Calculated properties

formula, space group, system, method, remark, ε⊥ (normal to the (0001) plane) [%]
SrNaP, P6̄2m, (0001) plane strained biaxially by +0.5%, PBE, -, -0.230
In4PAs2Sb, R3m, -2.25% biaxial strain in the (0001) plane, PBE, -, 1.300
NiCu4Al2, R3m, +2.25% biaxial strain in the (0001) plane, PBE, -, -1.495
Si₂CGe, R3m, (0001) plane strained biaxially by +3%, PBE, -, -0.987
Mo₃Si₅C₈, P3m1, (0001) plane strained biaxially by +0.75%, r2SCAN, -, -0.364
delafossite RhCuO₂, R3̄m, (0001) plane strained biaxially by -1.5%, PBEsol, -, 1.227
Cd2BiTaO6, R-3, -2% biaxial strain in the (0001) plane, PBE, -, 2.163
TiZrHfN₃, P3m1, (0001) plane strained biaxially by +0.75%, PBEsol, -, -0.624
WNbTe₄, P6̄m2, (0001) plane strained biaxially by -2%, rev-vdW-DF2, -, 1.437
O1-nickel(IV) oxide, P3̄m1, (0001) plane strained biaxially by +0.5%, PBE+D3(BJ), -, -0.353
SnGeSi2O8, P3, +2.4% biaxial strain in the (0001) plane, r2SCAN, -, -0.743
In₂Ni₃Cu, P6̄m2, (0001) plane strained biaxially by -1%, PBEsol, doubtful, 0.758
Al5InSb6, P31m, +2% biaxial strain in the (0001) plane, LDA, -, -0.960
Mg₂GeSiO₆, R3, (0001) plane strained biaxially by +0.5%, PBEsol, -, -0.272
wurtzite aluminium arsenide, P6₃mc, (0001) plane strained biaxially by +1%, PBE, -, -0.430
312 MAX phase Ti₃C₂Ge, -, (0001) plane strained biaxially by +2.4%, PBE, -, -1.284
SnMg₂SiO₆, R3, (0001) plane strained biaxially by +1.5%, PBE, -, -0.775
magnesium germanium nitride (MgGeN₂), P3m1, (0001) plane strained biaxially by +1%, PBEsol, -, -0.488
Ru₄Mn₂MoZr, R3̄m, (0001) plane strained biaxially by -1.5%, PBEsol, -, 1.238
LaAgNCl, R3m, (0001) plane strained biaxially by +1%, PBEsol, -, -1.092
Zn₄MgS₅, R3m, (0001) plane strained biaxially by -1.5%, PBEsol, -, 0.999
Al₄In₃P₃As₄, R3m, (0001) plane strained biaxially by -0.8%, PBEsol, -, 0.460
MoW₂NbS₈, P3m1, (0001) plane strained biaxially by -1%, PBE+D3(BJ), -, 0.294
rhombohedral bismuth iron oxide, R3c, (0001) plane strained biaxially by +1.5%, PBE, -, -0.973